## MgSbSe₂I (No. 12)
HSE06 results
V/N: 28 Å³/atom

## TaCoTe₂ (No. 14), selenium at the tellurium position (5-fold site), 1/16 substitution
HSE06+D3(BJ) results
substitution energy: -0.4 eV

## W₂B (ditungsten boride) (No. 140)
PBEsol+SOC results
average DOS within approximately ±0.4 eV of the Fermi level: 0.531 states/eV per atom

## Ru₂CoNi₂Al₅ (No. 123), neutral missing nickel atom, 40-atom supercell
r²SCAN results
average DOS within approximately ±0.4 eV of the Fermi level: 0.451 states/eV per atom
spin polarisation of the electronic states near the Fermi level: 5.43 %
largest single-site spin moment (m_max): 0.750 μ_B